First-principles data

- Si(100)-(2×1) surface with all dimers doubly occupied by F (one per dimer atom), one impact of a neutral 75 eV Ar atom, perpendicular impact 0.1 Å from the topmost atom (F), trajectory 0.11 Å from F at +1.5 Å relative to the top and 0.60 Å from Si at the top, substrate T = 0 K, at the time of greatest force on the projectile: RPBE on r2SCAN geometries (remark: not checked against measurements; one trajectory, not a mean) PE vs. resting slab + distant projectile 31.63 eV